Computed values

When Cd4ZnTe5 (R3m) is calculated with strained cells' levels (r2SCAN, without spin-orbit coupling), the valence-band deformation potential is 2.1 eV.